Crystal, Space group, Case, Theory, Result
FeGe2Lu, "Cmcm, No. 63", under biaxial strain of -3% in the (001) plane, r²SCAN, "density of states within about 0.2 eV of the Fermi level 0.771 states/eV per atom; energy relative to the unstrained cell 9.088 meV/atom; mean in-plane stress, positive in tension -2.905 GPa"
Au2GaPb2, "Cmc2_1, No. 36", -2.25% strain applied along the [100] axis, r²SCAN, "density of states within about 0.2 eV of the Fermi level 0.280 states/eV per atom; energy relative to the unstrained cell 2.122 meV/atom; uniaxial stress, positive in tension -1.034 GPa"
AlCoNbNi, "F-43m, No. 216", under biaxial strain of -1.5% in the (001) plane, LDA, density of states within about 0.2 eV of the Fermi level 1.130 states/eV per atom; mean Fermi velocity 1.824 10⁵ m/s; largest spin moment on one atom 0.000 μB
ScAuSn, P-62m, -, OFR2, density of states within about 0.2 eV of the Fermi level 0.458 states/eV per atom
LaAgO3, Pm-3m, on the lattice of LaCuO3, vdW-DF-cx, density of states within about 0.2 eV of the Fermi level 0.147 states/eV per atom
Ni2SbSn, "P-6m2, No. 187", "(11-20) plane strained biaxially by +2.25%, remaining dimensions unchanged", PBEsol, "density of states within about 0.2 eV of the Fermi level 0.528 states/eV per atom; mean Fermi velocity 6.162 10⁵ m/s; energy relative to the unstrained cell 14.35 meV/atom; mean in-plane stress, positive in tension 5.834 GPa"
Se2TaTe4Ti2, "P3m1, No. 156", -, HSE06, density of states within about 0.2 eV of the Fermi level 0.381 states/eV per atom
Ba2AuNiSb2, P-6m2, -, HSE06, density of states within about 0.2 eV of the Fermi level 0.237 states/eV per atom; shear modulus (Hill average) 23.35 GPa; Young's modulus (Hill average) 60.90 GPa; elastic constant C11 96.93 GPa; elastic constant C12 60.45 GPa; elastic constant C13 24.16 GPa